First-principles data

PBE predicts that a neutral H interstitial in CdO (Fm-3m) (32-atom cell) has a maximum atomic displacement in the host lattice of 0.198 Å.

PBE predicts that a neutral Sn interstitial in Sn2CGe (P-4m2) (32-atom cell) has a maximum atomic displacement in the host lattice of 1.691 Å.

PBE gives a neutral H interstitial in rutile VO2 (P42/mnm) (24-atom cell) a maximum atomic displacement in the host lattice of 0.210 Å.

PBEsol predicts that a neutral chlorine self-interstitial (Cl_i) in Ca2AsCl (P3m1) (simulation box of 36 atoms) has a maximum atomic displacement in the host lattice of 0.616 Å.

PBE gives a neutral tungsten self-interstitial (W_i) in α-WO3 (P4/nmm) (simulation box of 32 atoms) a maximum atomic displacement in the host lattice of 0.581 Å.

r²SCAN predicts that a neutral germanium self-interstitial (Ge_i) in GeSi5 (Imm2) (simulation box of 30 atoms) has a maximum atomic displacement in the host lattice of 0.174 Å.

PBE+D3(BJ) predicts that a neutral Cu interstitial in Mo2Se3Te (P3m1) (24-atom cell) has a maximum atomic displacement in the host lattice of 0.119 Å.

r²SCAN predicts that a neutral Cu interstitial in SiGe5N8 (Pm) (28-atom cell) has a maximum atomic displacement in the host lattice of 0.412 Å.

PBEsol predicts that neutral hydrogen at an interstitial site (H_i) in YLu2F9 (yttrium lutetium fluoride) (P-3m1) (simulation box of 36 atoms) has a maximum atomic displacement in the host lattice of 1.081 Å.

PBE predicts that a neutral hafnium self-interstitial (Hf_i) in HfPtBi intermetallic (I4mm) (simulation box of 27 atoms) has a maximum atomic displacement in the host lattice of 1.640 Å.

r²SCAN predicts that neutral oxygen at an interstitial site (O_i) in HfTaNbC3 (hafnium tantalum niobium carbide) (I4mm) (simulation box of 30 atoms) has a maximum atomic displacement in the host lattice of 0.361 Å.

rev-vdW-DF2 gives neutral hydrogen at an interstitial site (H_i) in C (C2/m) (simulation box of 36 atoms) a maximum atomic displacement in the host lattice of 0.081 Å.

PBEsol gives neutral nitrogen at an interstitial site (N_i) in PtCuAl3 intermetallic (P3m1) (simulation box of 30 atoms) a maximum atomic displacement in the host lattice of 0.327 Å.

PBEsol predicts that a neutral H interstitial in LiHS (Ama2) (48-atom cell) has a maximum atomic displacement in the host lattice of 1.480 Å.

PBEsol predicts that a neutral oxygen self-interstitial (O_i) in SrAl4O7 (strontium aluminum oxide) (C2/c) (simulation box of 24 atoms) has a maximum atomic displacement in the host lattice of 0.842 Å.

PBEsol predicts that a neutral oxygen self-interstitial (O_i) in AlAsO4 (I-4) (simulation box of 30 atoms) has a maximum atomic displacement in the host lattice of 0.774 Å.